Q: What does DD-PBE0 on HSE06 geometries give for the point defect P_i in cubic InP (space group F-43m, No. 216) (charge 0, spin 1/2, about Cs symmetry, nucleus: P with 1 P at 2.13 Å and 3 In at 2.45 to 2.94 Å, part of the defect and with the most spin) (remark: the isotropic part lacks core polarization)?
A: The ³¹P Fermi contact hyperfine constant is 21.2 MHz and the ³¹P anisotropic hyperfine coupling constant b (A∥ = a + 2b) is 182 MHz.